pristine RuO$_{2}$(110), ordered monolayer of the thiol C8H18S (R-SH → RS* + H*, R = octyl, H* on a surface anion), 3.4 molecules per nm², 2 per cell by BEEF-vdW on rev-vdW-DF2 geometries (remark: this kind of calculation missed its lab check; r2SCAN+rVV10's magnetism here may be an artefact; such changes were mostly too negative; without spin, though the layer may be magnetic) -> work function shift relative to the uncoated surface -0.76 eV
bare WC(0001), ending in W, ordered monolayer of the carboxylic acid C19H38O2 (R-COOH → RCOO* + ½ H2, R = octadecyl), 3.9 molecules per nm², 2 per cell by optB88-vdW on rev-vdW-DF2 geometries (remark: this kind of calculation missed its lab check; such changes were mostly too negative; noisy by about 0.05 eV; a carboxylate has bent over, and binds through its carbon too) -> work function shift relative to the uncoated surface -1.31 eV
(111) face of bare gold, ordered monolayer of the alkyne C14H26 (R-C≡CH → RCC* + ½ H2, R = dodecyl), 4.58 molecules per nm², 1 per cell by BEEF-vdW on rev-vdW-DF2 geometries (remark: this kind of calculation missed its lab check; such changes were mostly too negative; without the herringbone reconstruction) -> work function shift relative to the uncoated surface -2.03 eV
pristine AlN(10-10), ordered monolayer of the thiol C12H10S (R-SH → RS* + H*, R = biphenyl-4-yl, H* on a surface anion), 2.59 molecules per nm², 2 per cell by r2SCAN+rVV10 on rev-vdW-DF2 geometries (remark: this kind of calculation missed its lab check; such changes were mostly too negative) -> ΔWF upon coating (vacuum-level offset, band bending not included) -0.47 eV
hydroxylated alpha-Al$_{2}$O$_{3}$(1-102), 4.1 terminal OH nm⁻² and 4.1 bridging OH nm⁻², ordered monolayer of the aminosilane C12H29NSi (O-H* + R-SiMe2(NMe2) → O-SiMe2R* + HNMe2, R = octyl), 2.74 molecules per nm², 2 per cell by r2SCAN+rVV10 on rev-vdW-DF2 geometries (remark: this kind of calculation missed its lab check; such changes were mostly too negative) -> ΔWF upon coating (vacuum-level offset, band bending not included) 0.19 eV
pristine (110) surface of rutile SnO$_{2}$, ordered monolayer of the carboxylic acid C8H8O2 (R-COOH → RCOO* + H*, R = benzyl, H* on a surface anion), 3.11 molecules per nm², 2 per cell by r2SCAN+rVV10 on rev-vdW-DF2 geometries (remark: this kind of calculation missed its lab check; sensitive to the slab's thickness; such changes were mostly too negative) -> ΔWF upon coating (vacuum-level offset, band bending not included) -1.62 eV
pristine RuAl(110), ordered monolayer of the alcohol C10H5F17O (R-OH → RO* + ½ H2, R = 1H,1H,2H,2H-perfluorodecyl), 2.66 molecules per nm², 1 per cell by BEEF-vdW on rev-vdW-DF2 geometries (remark: this kind of calculation missed its lab check; r2SCAN+rVV10's magnetism here may be an artefact; such changes were mostly too negative) -> work function shift relative to the uncoated surface 0.34 eV
hydroxylated wurtzite ZnO(0001), with 5.6 bridging OH per nm², ordered monolayer of the silanetriol C4H12O3Si (O-H* + R-Si(OH)3 → O-Si(OH)2R* + H2O, R = butyl), 3.7 molecules per nm², 2 per cell by BEEF-vdW on rev-vdW-DF2 geometries (remark: this kind of calculation missed its lab check; the polar slab has an unscreened field; such changes were mostly too negative; the silanes aren't cross-linked; protons moved, so the layer isn't quite the equation's product; includes a rearrangement of the surface) -> ΔWF upon coating (vacuum-level offset, band bending not included) 2.12 eV
bare Al(111), ordered monolayer of the thiol C4H10S (R-SH → RS* + ½ H2, R = butyl), 4.15 molecules per nm², 2 per cell by optB88-vdW on rev-vdW-DF2 geometries (remark: this kind of calculation missed its lab check; such changes were mostly too negative; noisy by about 0.05 eV; a thicker slab binds a little more weakly) -> work function shift relative to the uncoated surface -0.79 eV
pristine GaN(10-10), ordered monolayer of the carboxylic acid C13H10O2 (R-COOH → RCOO* + H*, R = biphenyl-4-yl, H* on a surface anion), 3.04 molecules per nm², 1 per cell by optB88-vdW on rev-vdW-DF2 geometries (remark: this kind of calculation missed its lab check; such changes were mostly too negative) -> ΔWF upon coating (vacuum-level offset, band bending not included) -1.52 eV
bare rutile TiO2(110), ordered monolayer of the sulfonic acid C8H18O3S (R-SO3H → RSO3* + H*, R = octyl, H* on a surface anion), 3.49 molecules per nm², 2 per cell by rev-vdW-DF2 (remark: this kind of calculation missed its lab check; sensitive to the slab's thickness; such changes were mostly too negative) -> ΔWF upon coating (vacuum-level offset, band bending not included) -0.59 eV
bare Ni(111), ordered monolayer of the phosphonic acid C6H7O3P (R-PO(OH)2 → RPO3* + H2, R = phenyl), 4.81 molecules per nm², 2 per cell by rev-vdW-DF2 (remark: this kind of calculation missed its lab check; such changes were mostly too negative) -> work function shift relative to the uncoated surface -1.37 eV
bare La$_{2}$O$_{3}$(0001) in its hexagonal polymorph, ordered monolayer of the phosphonic acid C10H6F17O3P (R-PO(OH)2 → RPO3H* + H*, R = 1H,1H,2H,2H-perfluorodecyl, H* on a surface anion), 3.74 molecules per nm², 2 per cell by rev-vdW-DF2 (remark: this kind of calculation missed its lab check; such changes were mostly too negative; protons moved, so the layer isn't quite the equation's product; includes a rearrangement of the surface) -> ΔWF upon coating (vacuum-level offset, band bending not included) 1.83 eV
(110) face of bare molybdenum, ordered monolayer of the alcohol C8H18O (R-OH → RO* + ½ H2, R = octyl), 4.09 molecules per nm², 2 per cell by BEEF-vdW on rev-vdW-DF2 geometries (remark: this kind of calculation missed its lab check; such changes were mostly too negative) -> work function shift relative to the uncoated surface -1.87 eV
bare tetragonal W2N(001), of the β-Mo2N type, ordered monolayer of the carboxylic acid C9H18O2 (R-COOH → RCOO* + ½ H2, R = octyl), 5.46 molecules per nm², 1 per cell by rev-vdW-DF2 (remark: this kind of calculation missed its lab check; such changes were mostly too negative) -> work function shift relative to the uncoated surface -1.56 eV
adsorbate-free monoclinic ZrO$_{2}$(001) surface, ordered monolayer of the amine C8H19N (R-NH2 → RNH2*, R = octyl), 3.73 molecules per nm², 1 per cell by r2SCAN+rVV10 on rev-vdW-DF2 geometries (remark: this kind of calculation missed its lab check; such changes were mostly too negative; the surface may rebuild to a lower form) -> ΔWF upon coating (vacuum-level offset, band bending not included) -2.35 eV
bare tetragonal SrTiO3(001), TiO2-ended, ordered monolayer of the carboxylic acid C7H6O2 (R-COOH → RCOO* + H*, R = phenyl, H* on a surface anion), 4.95 molecules per nm², 3 per cell by BEEF-vdW on rev-vdW-DF2 geometries (remark: this kind of calculation missed its lab check; such changes were mostly too negative) -> ΔWF upon coating (vacuum-level offset, band bending not included) -1.05 eV
(0001) face of bare cobalt, ordered monolayer of the sulfonic acid C10H5F17O3S (R-SO3H → RSO3* + ½ H2, R = 1H,1H,2H,2H-perfluorodecyl), 3.81 molecules per nm², 2 per cell by r2SCAN+rVV10 on rev-vdW-DF2 geometries (remark: this kind of calculation missed its lab check; such changes were mostly too negative) -> work function shift relative to the uncoated surface -0.57 eV
(10-10) face of bare ruthenium, ordered monolayer of the amine C4H11N (R-NH2 → RNH2*, R = butyl), 3.49 molecules per nm², 2 per cell by r2SCAN+rVV10 on rev-vdW-DF2 geometries (remark: this kind of calculation missed its lab check; such changes were mostly too negative) -> work function shift relative to the uncoated surface -2.66 eV
(111) face of bare rhodium, ordered monolayer of the phosphonic acid C4H11O3P (R-PO(OH)2 → RPO3H* + ½ H2, R = butyl), 4.02 molecules per nm², 1 per cell by BEEF-vdW on rev-vdW-DF2 geometries (remark: this kind of calculation missed its lab check; such changes were mostly too negative) -> work function shift relative to the uncoated surface -1.47 eV
pristine (110) surface of rutile GeO$_{2}$, ordered monolayer of the sulfonic acid C12H26O3S (R-SO3H → RSO3* + H*, R = dodecyl, H* on a surface anion), 4.2 molecules per nm², 3 per cell by BEEF-vdW on rev-vdW-DF2 geometries (remark: this kind of calculation missed its lab check; sensitive to the slab's thickness; such changes were mostly too negative; not every molecule is bonded to the surface) -> ΔWF upon coating (vacuum-level offset, band bending not included) -1.08 eV
(110) face of bare tantalum, ordered monolayer of the phosphonic acid C10H6F17O3P (R-PO(OH)2 → RPO3* + H2, R = 1H,1H,2H,2H-perfluorodecyl), 3.26 molecules per nm², 1 per cell by optB88-vdW on rev-vdW-DF2 geometries (remark: this kind of calculation missed its lab check; such changes were mostly too negative; noisy by about 0.05 eV) -> work function shift relative to the uncoated surface -0.83 eV
(111) face of bare iridium, ordered monolayer of the thiol C11H24S (R-SH → RS* + ½ H2, R = undecyl), 3.93 molecules per nm², 1 per cell by r2SCAN+rVV10 on rev-vdW-DF2 geometries (remark: this kind of calculation missed its lab check; such changes were mostly too negative) -> work function shift relative to the uncoated surface -1.95 eV
pristine NiAl(110), ordered monolayer of the thiol C18H38S (R-SH → RS* + ½ H2, R = octadecyl), 4.33 molecules per nm², 1 per cell by rev-vdW-DF2 (remark: this kind of calculation missed its lab check; such changes were mostly too negative) -> work function shift relative to the uncoated surface -1.67 eV
(110) face of bare tungsten, ordered monolayer of the carboxylic acid C12H22O2 (R-COOH → RCOO* + ½ H2, R = undec-10-enyl), 4.04 molecules per nm², 2 per cell by optB88-vdW on rev-vdW-DF2 geometries (remark: this kind of calculation missed its lab check; such changes were mostly too negative; noisy by about 0.05 eV; a carboxylate has bent over, and binds through its carbon too) -> work function shift relative to the uncoated surface -1.26 eV
4H-SiC(0001) slab whose top Si atoms each carry one OH, ordered monolayer of the aminosilane C15H33NSi (O-H* + R-SiMe2(NMe2) → O-SiMe2R* + HNMe2, R = undec-10-enyl), 3.05 molecules per nm², 1 per cell by optB88-vdW on rev-vdW-DF2 geometries (remark: this kind of calculation missed its lab check; on the hexagonally stacked one of this polytype's two terraces; such changes were mostly too negative; the uncoated slab has two close forms, which differ in work function; the reference surface relaxed to a lower form) -> ΔWF upon coating (vacuum-level offset, band bending not included) 0.01 eV
(111) face of bare silver, ordered monolayer of the alkyne C20H38 (R-C≡CH → RCC* + ½ H2, R = octadecyl), 3.97 molecules per nm², 2 per cell by r2SCAN+rVV10 on rev-vdW-DF2 geometries (remark: this kind of calculation missed its lab check; such changes were mostly too negative) -> work function shift relative to the uncoated surface -1.35 eV
bare MgO(100), ordered monolayer of the amine C6H7N (R-NH2 → RNH2*, R = phenyl), 3.79 molecules per nm², 2 per cell by optB88-vdW on rev-vdW-DF2 geometries (remark: this kind of calculation missed its lab check; such changes were mostly too negative) -> ΔWF upon coating (vacuum-level offset, band bending not included) -0.56 eV
bare Pt(111), ordered monolayer of the amine C10H6F17N (R-NH2 → RNH2*, R = 1H,1H,2H,2H-perfluorodecyl), 3 molecules per nm², 1 per cell by BEEF-vdW on rev-vdW-DF2 geometries (remark: this kind of calculation missed its lab check; such changes were mostly too negative) -> work function shift relative to the uncoated surface -1.24 eV
bare Re(0001), ordered monolayer of the amine C10H6F17N (R-NH2 → RNH2*, R = 1H,1H,2H,2H-perfluorodecyl), 3.05 molecules per nm², 1 per cell by optB88-vdW on rev-vdW-DF2 geometries (remark: this kind of calculation missed its lab check; such changes were mostly too negative; noisy by about 0.05 eV) -> work function shift relative to the uncoated surface -1.76 eV
(111) face of bare palladium, ordered monolayer of the thiol C10H5F17S (R-SH → RS* + ½ H2, R = 1H,1H,2H,2H-perfluorodecyl), 3.05 molecules per nm², 1 per cell by rev-vdW-DF2 (remark: this kind of calculation missed its lab check; r2SCAN+rVV10's magnetism here may be an artefact; such changes were mostly too negative) -> work function shift relative to the uncoated surface 0.05 eV
pristine ZrN(100), ordered monolayer of the carboxylic acid C9H18O2 (R-COOH → RCOO* + ½ H2, R = octyl), 3.18 molecules per nm², 1 per cell by r2SCAN+rVV10 on rev-vdW-DF2 geometries (remark: this kind of calculation missed its lab check; such changes were mostly too negative) -> work function shift relative to the uncoated surface 0.17 eV